[rev-vdW-DF2] reaction Ru(C2H5)Cp(CO)2(g) + 7/2 N2H4(g) → Ru(s) + 7 HCN(g) + 2 CO(g) + 17/2 H2(g) (remark: this method missed its lab check, putting depositions too far uphill): electronic reaction energy = 10.14 eV, reaction free energy with each gas at 1 bar (200 °C) = -0.93 eV, reaction free energy with each gas at 1 bar (300 °C) = -2.73 eV, reaction free energy with each gas at 1 bar (400 °C) = -4.56 eV
[rev-vdW-DF2] reaction 3/2 Zn(C2H5)2(g) + 1/2 [IrCl3]2(g) → Ir(s) + 3/2 ZnCl2(g) + 3/2 C2H4(g) + 3/2 C2H6(g) (remark: this method missed its lab check, putting depositions too far uphill): electronic reaction energy = -4.11 eV, reaction free energy with each gas at 1 bar (200 °C) = -5.69 eV, reaction free energy with each gas at 1 bar (300 °C) = -5.99 eV, reaction free energy with each gas at 1 bar (400 °C) = -6.30 eV
[rev-vdW-DF2] reaction RhH(PF3)4(g) + 23/2 CH3CH(CH3)OH(g) → Rh(s) + 23/2 CH3C(CH3)O(g) + 4 PH3(g) + 12 HF(g) (remark: this method missed its lab check, putting depositions too far uphill): electronic reaction energy = 15.93 eV, reaction free energy with each gas at 1 bar (200 °C) = 2.30 eV, reaction free energy with each gas at 1 bar (300 °C) = -0.11 eV, reaction free energy with each gas at 1 bar (400 °C) = -2.53 eV
[rev-vdW-DF2] the reaction Mo((CH3)3CN)2Cl2(g) + 4 (CH3)3CNH2(g) → Mo(s) + 6 HCN(g) + 18 CH3(g) + 2 HCl(g) (remark: this method missed its lab check, putting depositions too far uphill): electronic reaction energy = 47.81 eV, reaction free energy with each gas at 1 bar (200 °C) = 28.05 eV, reaction free energy with each gas at 1 bar (300 °C) = 24.62 eV, reaction free energy with each gas at 1 bar (400 °C) = 21.21 eV